With r2SCAN, we obtain for CuGeNS (P6₃mc) a crystallographic density D_x of 3.737 g/cm^3, a lattice constant a of 3.840 Å and a unit-cell parameter c of 12.69 Å.

Calculations on ordered GaAs₀.₇₅P₀.₂₅ (Cm) with r2SCAN yield a crystallographic density D_x of 5.025 g/cm^3, a nearest-neighbor distance averaged over all atoms of 2.409 Å, a lattice constant a of 14.73 Å, a lattice constant b of 3.955 Å, a unit-cell parameter c of 6.848 Å and a conventional unit cell angle β of 117.7 °.

With r2SCAN, we obtain for CaSr₂F₆ (Immm) a crystallographic density D_x of 3.987 g/cm^3, a nearest-neighbor distance averaged over all atoms of 2.410 Å, a lattice constant a of 4.017 Å, a lattice constant b of 5.687 Å, a unit-cell parameter c of 12.01 Å and an average distance from Sr to its 8 nearest neighbors of 2.490 Å.

Calculations on Sn₃Ag₂Ca (P6/mmm) with PBEsol yield a crystallographic density D_x of 6.726 g/cm^3, a nearest-neighbor distance averaged over all atoms of 2.994 Å, a lattice constant a of 6.247 Å, a unit-cell parameter c of 4.471 Å and a mean bond length between the Ca site and its 18 nearest neighbours of 3.763 Å.

With r2SCAN, we obtain for NbHfN (Pmn2₁) a crystallographic density D_x of 11.05 g/cm^3, a nearest-neighbor distance averaged over all atoms of 2.189 Å, a lattice constant a of 3.090 Å, a lattice constant b of 5.556 Å, a unit-cell parameter c of 4.997 Å and a mean bond length between the Nb site and its 3 nearest neighbours of 2.195 Å.

Calculations on ordered SrAl₀.₅Ga₁.₅S₂Se₂ (Pm) with r2SCAN yield a crystallographic density D_x of 3.972 g/cm^3, a nearest-neighbor distance averaged over all atoms of 2.442 Å, a lattice constant a of 6.148 Å, a lattice constant b of 10.83 Å, a unit-cell parameter c of 6.185 Å and a conventional unit cell angle β of 119.7 °.

Calculations on PdNi3Ge2 (P4mm) with r2SCAN yield a crystallographic density D_x of 9.202 g/cm^3, a nearest-neighbor distance averaged over all atoms of 2.357 Å, a lattice constant a of 3.557 Å, a unit-cell parameter c of 6.100 Å and a mean bond length between the Pd site and its 13 nearest neighbours of 2.798 Å.

With r2SCAN, we obtain for ordered Mg₀.₅Hg₀.₅S (P3m1) a crystallographic density D_x of 4.927 g/cm^3, a nearest-neighbor distance averaged over all atoms of 2.493 Å, a lattice constant a of 4.111 Å, a unit-cell parameter c of 13.31 Å and a mean bond length between the Mg site and its 4 nearest neighbours of 2.472 Å.

With r2SCAN, we obtain for Al₂NP (R3m) a crystallographic density D_x of 2.729 g/cm^3, a nearest-neighbor distance averaged over all atoms of 2.045 Å, a lattice constant a of 3.466 Å, a unit-cell parameter c of 34.72 Å and an avg. 1NN shell distance (Al site) of 2.125 Å.

Calculations on In₂AuPtTi₂ (P6̄m2) with r2SCAN yield a crystallographic density D_x of 11.12 g/cm^3, a nearest-neighbor distance averaged over all atoms of 2.703 Å, a lattice constant a of 4.641 Å, a unit-cell parameter c of 5.745 Å and a mean bond length between the Au site and its 11 nearest neighbours of 2.928 Å.

With r2SCAN, we obtain for InY₂CaO (P4/mmm) a crystallographic density D_x of 5.276 g/cm^3, a nearest-neighbor distance averaged over all atoms of 2.592 Å, a lattice constant a of 4.787 Å, a unit-cell parameter c of 4.789 Å and a mean bond length between the O site and its 6 nearest neighbours of 2.394 Å.

With r2SCAN, we obtain for Zn₃Cd₃S₂Se₄ (P3m1) a crystallographic density D_x of 5.141 g/cm^3, a nearest-neighbor distance averaged over all atoms of 2.480 Å, a lattice constant a of 4.089 Å, a unit-cell parameter c of 20.37 Å and a mean bond length between the Zn site and its 4 nearest neighbours of 2.469 Å.